| compound | method | remark | result |
|---|---|---|---|
| PbFI/PdSe2 vdW heterojunction | HSE06 with r2SCAN's spin-orbit shift | - | calculated energy gap of PdSe2 2.25 eV; calculated energy gap of PbFI 2.77 eV |
| WS2/SnSb2Te4 vdW heterojunction | HSE06 with r2SCAN's spin-orbit shift | - | calculated energy gap of SnSb2Te4 0.585 eV; calculated energy gap of WS2 2.04 eV |
| SnSe2 on BiITe | HSE06 with r2SCAN's spin-orbit shift | - | calculated energy gap of BiITe 1.17 eV; calculated energy gap of SnSe2 1.45 eV |
| HfSe2/PtSeTe vdW heterojunction | HSE06 with r2SCAN's spin-orbit shift | unreliable, as it has next to no gap | calculated energy gap of PtSeTe 1.13 eV; calculated energy gap of HfSe2 1.13 eV |
| SrFI/GaS vdW heterojunction | HSE06 with r2SCAN's spin-orbit shift | - | calculated energy gap of GaS 3.30 eV; calculated energy gap of SrFI 5.42 eV |
| CdI2/WSi2N4 vdW heterojunction | HSE06 with r2SCAN's spin-orbit shift | - | calculated energy gap of WSi2N4 2.73 eV; calculated energy gap of CdI2 3.12 eV |
| BN/GeS vdW heterojunction | HSE06 with r2SCAN's spin-orbit shift | - | calculated energy gap of GeS 2.38 eV; calculated energy gap of BN 5.65 eV |
| PbBi2Te4 on PtS2 | HSE06 with r2SCAN's spin-orbit shift | - | calculated energy gap of PtS2 2.62 eV |
| PtS2/Mo0.5W0.5S2 vdW heterojunction | HSE06 with r2SCAN's spin-orbit shift | - | calculated energy gap of Mo0.5W0.5S2 2.05 eV; calculated energy gap of PtS2 2.62 eV |
| HfS2/MoTeSe vdW heterojunction | HSE06 with r2SCAN's spin-orbit shift | - | calculated energy gap of MoTeSe 1.59 eV; calculated energy gap of HfS2 2.01 eV |
| SnS on WTeS | HSE06 with r2SCAN's spin-orbit shift | - | calculated energy gap of WTeS 1.65 eV; calculated energy gap of SnS 2.13 eV |
| In2Se3-oct on InSe | HSE06 with r2SCAN's spin-orbit shift | - | calculated energy gap of InSe 2.39 eV; calculated energy gap of In2Se3-oct 1.50 eV |